{"formula": "N₅Pa₄Te₃", "sg": "P4/nmm, no. 129", "xc": "DFT-r2SCAN", "density [g/cm³]": 9.15, "energy above competing phases [meV/atom]": -4, "cohesive energy [eV/atom]": 6.42, "states at Fermi level [per eV per atom]": 0.36}
{"formula": "Sb2As2Te3", "sg": "P-3m1", "xc": "r2SCAN+rVV10", "density [g/cm³]": 6.06, "cohesive energy [eV/atom]": 2.72, "states at Fermi level [per eV per atom]": 0.008}
{"formula": "Ba₂₇O₂₈", "sg": "I4/mmm, no. 139", "xc": "an optimally tuned hybrid (PBE-based)", "tuned share of exact exchange at short range [%]": 23.3, "spread of the Wannier function that it's tuned on [Å²]": 2.74}
{"formula": "Zr2OsAl3", "sg": "P63/mmc", "xc": "DFT-r2SCAN", "root-mean-square Fermi velocity [10⁵ m/s]": 3.11, "plasma frequency along a [eV]": 2.18, "plasma frequency along b [eV]": 2.18, "plasma frequency along c [eV]": 3.85}